DFT results

With r2SCANh, we obtain for Lu2Ge2O7 (space group C2/m) a magnetization M of 0.00 μB/atom.
With HSE06, we obtain for orthorhombic potassium niobium oxide a computed Eg^dir of 4.24 eV.
With r2SCANh, we obtain for NbTaBaO₆ (space group #146) (remark: without LO-TO splitting) a highest optical phonon frequency at Γ of 812 cm⁻¹.
With r²SCAN, we obtain for the (013) surface of Zn₂AsI (space group #33) a surface energy of 0.30 J m⁻².
Calculations on Be₃MgSe₄ (space group #215) (temperature: 300) with r2SCAN+rVV10 yield a κL along the highest-κ direction at 300 K (r2SCAN, BTE) of 29.16 W m-1 K-1, a directionally averaged lattice thermal conductivity κl at 300 K for a monoisotopic composition (Peierls–Boltzmann equation, r2SCAN) of 33.36 W m-1 K-1, a fractional four-phonon contribution to the inverse lifetime of heat-carrying phonons at 300 K from Boltzmann transport theory at the r2SCAN level of 7.0 %, a phonon MFP at 50% of cumulative κL at 300 K from the Boltzmann transport equation with r2SCAN of 134.9 nm, a lattice thermal conductivity along the a axis at 300 K from the Boltzmann transport equation with r2SCAN of 29.16 W m-1 K-1 and a κL along b at 300 K (r2SCAN, phonon BTE) of 29.16 W m-1 K-1.
With PBEsol, we obtain for BeCo₃Ti₃B₂ (space group #189) a ρ of 6.32 g cm⁻³, an energy relative to competing phases of 0 meV/atom and a total DOS at the Fermi energy of 0.37 per eV per atom.
Calculations on molybdenum(VI) oxide (space group #5) with r2SCAN+U yield a G of 38 GPa and a modulus of elasticity in tension of 81 GPa.
Calculations on SnZn₂ON₂ (space group #119) (temperature: 300, grain: 20) with Boltzmann equation in the hybrid HSE06 yield an average lattice thermal conductivity at 300 K from the Boltzmann transport equation (HSE06) of 52.51 W m-1 K-1, a smallest principal value of the HSE06 BTE lattice thermal conductivity tensor at 300 K of 39.87 W m-1 K-1, an anisotropy factor κ_lat(max)/κ_lat(min) at T = 300 K from the BTE with the HSE06 hybrid functional of 1.48, a HSE06 mean relative line width of the phonon modes at 300 K from the Peierls-Boltzmann equation of 0.59 %, a relative weight of the Wigner coherence term in κ_lat at 300 K (BTE with the HSE06 hybrid functional) of 0.33 % and a HSE06 mean lattice thermal conductivity κ_lat at 300 K including boundary scattering in 20 nm grains of 9.1 W m-1 K-1.
Calculations on the (001) surface of Hf₄ScC₅ (space group #87) with r²SCAN yield an E_vac − EF of 4.44 eV.
Calculations on Ga₅InN₆ (space group #26) (temperature: 300, bands: hse06, carriers: holes, doping: 19) with r2SCAN's bands fitted to HSE06's (with spin-orbit coupling) yield a SOC-included HSE06 gap of the input bands of 2.61 eV.
With phonons at Γ and the response to a field (r2SCAN+rVV10), we obtain for AlCdCuTe₃ (space group #8) a total (electronic + ionic) dielectric constant passed to AMSET of 10.6 and a ħω_po of 23 meV.
With r²SCAN, we obtain for the (111) surface of CoNi5Si2 (space group P4/mmm) a surface energy of 2.37 J m⁻².